{"formula": "V5P2N", "sg": "#55", "xc": "r²SCAN", "electrical resistivity due to phonon scattering at 300 K in the direction of highest conductivity (r²SCAN plus any spin-orbit coupling correction) [μΩ cm]": 88.89}
{"formula": "TiNb4C4", "sg": "#12", "case": "spin-orbit: if heavy", "xc": "r²SCAN", "electrical resistivity due to phonon scattering at 300 K in the direction of highest conductivity (r²SCAN plus any spin-orbit coupling correction) [μΩ cm]": 17.83, "resistivity along the most resistive direction divided by that along the least resistive (r²SCAN, any spin-orbit correction included)": 1.79, "ρph(77 K) from Ziman's formula (r2SCAN, with any SOC correction) [μΩ cm]": 1.79, "relative increase in electron-phonon resistivity with temperature at 300 K in r²SCAN (spin-orbit correction included, if any) [% per K]": 0.450, "electron transport relaxation time τtr at 300 K (Drude model, r2SCAN, incl. any SOC correction) [fs]": 16.3, "plasma frequency ωp (r²SCAN, with any spin-orbit correction) [eV]": 3.71}